Calculated properties

G₀W₀@r2SCAN gives Pb2ZrTiO8 in P2/c a bandgap calculated with G0W0 of 3.24 eV.
G₀W₀@r2SCAN predicts that O14 P4 Si1 Ti1 in #147 has a bandgap calculated with G0W0 of 6.27 eV.
G₀W₀@r2SCAN gives chalcopyrite lithium aluminum ditelluride (atoms: as cut, against: water) a bandgap calculated with G0W0 of 3.74 eV.
G₀W₀@r2SCAN predicts that Cd7 Cl2 S6 in #115 has a bandgap calculated with G0W0 of 2.66 eV.
G₀W₀@r2SCAN predicts that BaTe in Pm-3m has a bandgap calculated with G0W0 of 1.95 eV.
G₀W₀@r2SCAN predicts that the gallium tin fluoride GaSnF$_7$ in #4 has a bandgap calculated with G0W0 of 7.55 eV.
G₀W₀@r2SCAN predicts that the barium strontium titanium oxide Ba$_3$SrTi$_4$O$_{12}$ in #107 has a bandgap calculated with G0W0 of 3.55 eV.
G₀W₀@r2SCAN predicts that Ge1 S8 Sn3 in #164 has a bandgap calculated with G0W0 of 2.24 eV.